Calculated properties

crystal & symmetry & system & functional & remark & result \\
\hline
interstitial N in a stack of monoclinic HfO2(010) between TiN(001) electrodes with 3.7 more O per nm² & - & 1.7 Å from the electrode's outer plane at interface 1, 9.4×10¹³ per cm² & HSE06 & one site in one model; only its sign was checked against measurements & change in n-type Schottky barrier height, ΔSBH_n (positive with rising EWF) 0.09 eV \\
cubic strontium titanium oxide & No. 221 & N interstitial & HSE06 & a lower state may be missing; the host's gap is unsure; this method missed its lab check & trap level E$_t$ − E$_v$ (3+/2+) 1.32 eV; trap depth E$_c$ − E$_t$ (3+/2+) 2.01 eV; trap level E$_t$ − E$_v$ (0/-) 2.18 eV; trap depth E$_c$ − E$_t$ (0/-) 1.15 eV \\
amorphous HfO2 with 6.7 OH per nm² & - & reaction O-H* + HfCp2Cl2 → O-Hf(C5H5)2Cl* + HCl (HfCp2Cl2 = dichlorobis(cyclopentadienyl)hafnium) at a full inhibitor layer of aniline (bound by aniline + OH* → C6H6N* + H2O; 4.2 per nm²), 1.19 nm² cell & ωB97M-V//r²SCAN+rVV10 & not checked against measurements; from a constrained structure, not a true saddle; one patch of a glass that a learned potential made & energy of the transition state with respect to the separated reactants 3.41 eV; activation barrier relative to the adsorbed state 4.28 eV; change in transition-state energy due to the inhibitor (inhibited − uninhibited, most favorable site on each) 4.03 eV \\
clean ruthenium (0001) surface & - & reaction ethanedithiol → C2H5S2* + H* (by S-H scission; ethanedithiol = 1,2-ethanedithiol), surface cell area 1.01 nm² & rev-vdW-DF2//r²SCAN+rVV10 & not checked against measurements & reaction energy from the separated reactants to the adsorbed products, with the surface annealed -3.91 eV \\